DFT results

PET-MAD, in a cluster expansion on structures that the potential relaxed and DFT didn't gives HfZr2C3 in P-3m1 (pair: Hf Zr) (remark: not scaled to DFT) an antisite concentration at 1000 K from a DFT-scaled cluster expansion of a machine-learned potential of 66.7 % and an ordering energy from an MLIP-based cluster expansion, scaled to DFT of 0.0 meV/atom.
PET-OMATPES scaled to r²SCAN, in a cluster expansion on structures that the potential relaxed and DFT didn't gives Y$_2$RuGe$_2$ in C2/m, #12 (pair: Ge Ru) an antisite concentration at 1000 K from a DFT-scaled cluster expansion of a machine-learned potential of 0.0 % and an ordering energy from an MLIP-based cluster expansion, scaled to DFT of 227 meV/atom.